Crystal  Symmetry  Case  Theory  Film's refractive index n at 248 nm  Film's extinction coefficient k at 248 nm
triclinic Bi3La19Sr5S29  P1  gap: own, wavelength: 248, period: 100, width: 30, height: 150  r2SCAN, with independent particles  2.58  1.66
triclinic V3TaO10  P1  gap: G0W0, wavelength: 248, period: 100, width: 30, height: 150  r2SCAN+U with the gap of G0W0@r2SCAN, with independent particles  2.70  1.70
columbite-type V2CdO6  -  gap: G0W0, wavelength: 248, period: 100, width: 30, height: 150  r2SCAN+U with the gap of G0W0@r2SCAN, with independent particles  2.81  1.76
orthorhombic Ta2Bi4SrO11Te  Pmc21  gap: HSE06, wavelength: 248, period: 100, width: 30, height: 240  r2SCAN with the gap of HSE06, with independent particles  2.76  1.59
orthorhombic La2SrSe2S2  I212121  gap: HSE06, wavelength: 248, period: 100, width: 30, height: 140  r2SCAN with the gap of HSE06, with independent particles  2.79  1.59
tetragonal Ti2Bi2O7  I-42d  gap: G0W0, wavelength: 248, period: 100, width: 30, height: 150  r2SCAN with the gap of G0W0@r2SCAN, with independent particles  3.41  1.38
Co3RuB5  P-1  gap: HSE06, wavelength: 248, period: 100, width: 30, height: 150  r2SCAN, with independent particles  2.55  1.86
triclinic MoWO6  P-1  gap: HSE06, wavelength: 248, period: 100, width: 27, height: 150  r2SCAN+U with the gap of HSE06, with independent particles  2.81  1.56